Ac₃GaN (Pnma) was studied in DFT-r2SCAN, where its formation energy equals -0.78 eV per atom.
Within DFT-HSE06, LiScS₂ (I4₁/amd) is found to have a theoretical least direct gap of 2.29 eV.
LuNiGa₅ (P4/mmm) was studied in DFT-r2SCAN, where its theoretical band gap equals 0.00 eV.
Within DFT-HSE06, CaCdS₂ (R3̄m) is found to have a volume of 21.7 Å³ per atom.
Within DFT-r2SCAN, Li2Zn2Mo3N6 (P3m1) (temperature: 300) is found to have a lattice thermal conductivity in its best direction at 300 K by the Boltzmann equation in r2SCAN of 19.31 W/(m K), a mean lattice thermal conductivity with one isotope of each element at 300 K by the Boltzmann equation in r2SCAN of 14.76 W/(m K), a share of the heat-carrying phonons' scattering that is by four-phonon collisions at 300 K by the Boltzmann equation in r2SCAN of 12 %, a free path beyond which half of the heat is carried at 300 K by the Boltzmann equation in r2SCAN of 14.5 nm, a lattice thermal conductivity along a at 300 K by the Boltzmann equation in r2SCAN of 19.31 W/(m K) and a lattice thermal conductivity along b at 300 K by the Boltzmann equation in r2SCAN of 19.31 W/(m K).
Within r²SCAN+rVV10, K₂GeCl₆ (P3̄m1) is found to have a density of 2.65 g/cm³, an energy above competing phases of 39 meV/atom and a cohesive energy of 3.16 eV/atom.
rutile ZnF2 (P42/mnm) was studied in DFT-r2SCAN, where its net magnetic moment equals 0.00 μB per atom.
Li2SnI6 (P-31m) was studied in r²SCAN+rVV10, averaged at 300 K, where its mean hole mass equals 1.44 mₑ.